Crystal  Space group  Method  Remark  Magnetization M [μB per atom]
NiNb3Se6  P6322, no. 182  DFT-r2SCAN  -  0.0
Pt  Im-3, no. 204  DFT-r2SCAN  -  0.0
ScMg2Sn  P4/mmm, no. 123  r²SCAN+rVV10  -  0.0
CaO3  Aea2  DFT-HSE06  -  0.0
ScZrBi  I4/mmm  DFT-r2SCAN  -  0.0
Dy2CO  R-3m, no. 166  DFT-r2SCAN  4f moments left out  0.0
Mg3FeO4  Pm-3m  r²SCAN+U  the magnetic order is undecided  0.0
La3Mg2Ga9  Immm  DFT-r2SCAN  -  0.0
NdCoGa5  P4/mmm  DFT-r2SCAN  4f moments left out  0.0
Pr3Cu4Si4  Immm  DFT-r2SCAN  4f moments left out  0.0
chalcopyrite MgSiAs2  I-42d  DFT-HSE06  -  0.0
Y9Sc2Ga3S21  R3, no. 146  DFT-HSE06  -  0.0